Computed values

Formula & Symmetry & System & Functional & Softest optical mode frequency at q = 0 (negative if unstable) [cm-1] \\
\hline
wurtzite GaAs & P63mc & +3% biaxial strain in the (11-20) plane & LDA & 59.10 \\